TiZrHfTe4Se2 (space group Cm) was studied in DFT-LDA (remark: doubtful: it includes the strain energy of another functional's geometry), where its alloy formation enthalpy from the Cm parent compounds HfZrTiTe6 and HfZrTiSe6 equals -2.266 meV per atom.